Within r²SCAN+rVV10, K5CoO2S in P4/mmm is found to have an effective hole mass parallel to the ab plane of 17 mₑ.
tetragonal PmZnSbO in P4/nmm was studied in r²SCAN shifted to the HSE06 gap, where its ordinary-ray index of refraction at a wavelength of 589 nm equals 3.85 and its refractive index along the c axis at 589 nm equals 3.53.